First-principles data

Sr2As2O2Se3 in C2/m | AK13 | one-third of the trace of the high-frequency dielectric tensor: 9.730 | direction-averaged n(0): 3.119
LaAuTe2 in C2/m | GGA-PBEsol (remark: doubtful) | one-third of the trace of the high-frequency dielectric tensor: 14.79 | direction-averaged n(0): 3.845
MgCdZnSe2S in P1 | r²SCAN | one-third of the trace of the high-frequency dielectric tensor: 5.323 | direction-averaged n(0): 2.307
Al4P2AsSb in I-4 | GGA-PBEsol (remark: doubtful) | one-third of the trace of the high-frequency dielectric tensor: 9.787 | direction-averaged n(0): 3.128
Ac2NOBr in I-4m2 | GGA-PBEsol (remark: doubtful) | one-third of the trace of the high-frequency dielectric tensor: 5.559 | direction-averaged n(0): 2.358
Sr2PdO4 in Cmmm | GGA-PBEsol (remark: doubtful) | one-third of the trace of the high-frequency dielectric tensor: 4.826 | direction-averaged n(0): 2.197
FrAgO2 in Cmcm | r²SCAN | one-third of the trace of the high-frequency dielectric tensor: 3.876 | direction-averaged n(0): 1.969
Sr2SnO4 (strontium orthostannate) in Cmce | GGA-PBEsol | one-third of the trace of the high-frequency dielectric tensor: 4.001 | direction-averaged n(0): 2.000
YScO4 in Cm, -1% biaxial strain in the (010) plane | r2SCAN+D3(BJ)-ATM | one-third of the trace of the high-frequency dielectric tensor: 4.204 | direction-averaged n(0): 2.050
coesite (SiO2) in C2/c | r2SCAN+D4 | one-third of the trace of the high-frequency dielectric tensor: 2.538 | direction-averaged n(0): 1.593 [observed: refractive index 1.6 (coesite, at 589 nm); SiO2 (amorphous): electronic permittivity 2.1]
Na4Ca4As3P in P-43m | HLE16 | one-third of the trace of the high-frequency dielectric tensor: 5.146 | direction-averaged n(0): 2.269 | birefringence n_∥ − n_⊥ relative to the optic axis: 0.000
Cu2TeBr6 in R-3 | LDA | one-third of the trace of the high-frequency dielectric tensor: 6.287 | direction-averaged n(0): 2.507
Fr4Au4Se3S in Imm2, at 3 GPa | GGA-PBEsol | one-third of the trace of the high-frequency dielectric tensor: 5.715 | direction-averaged n(0): 2.391
InAl4SbAs4 in Imm2, at 6 GPa | r2SCAN+D4 (remark: doubtful) | one-third of the trace of the high-frequency dielectric tensor: 9.019 | direction-averaged n(0): 3.003
RbK2LaBr6 in R3, under biaxial strain of +1% in the (0001) plane | r2SCAN+D3(BJ) | one-third of the trace of the high-frequency dielectric tensor: 2.542 | direction-averaged n(0): 1.595 | birefringence n_∥ − n_⊥ relative to the optic axis: -0.005
BaHOBr in P3m1 | r2SCAN+D4 | one-third of the trace of the high-frequency dielectric tensor: 3.086 | direction-averaged n(0): 1.757 | birefringence n_∥ − n_⊥ relative to the optic axis: -0.058